| Compound | Space group | Case | Theory | Distance from the Mn atom to its nearest neighbour, S (charge 0) [Å] | Displacement of the Mn atom from the lattice site (charge 0) [Å] |
|---|---|---|---|---|---|
| galena (PbS) | No. 225 | manganese replacing lead | DD-RSH-CAM | 2.61 | 0.11 |